{"compound": "orthorhombic Hf2Rh3Ir3", "space_group": "Pmmm", "method": "r2SCAN meta-GGA", "density of electronic states at εF [per eV per atom]": 0.72}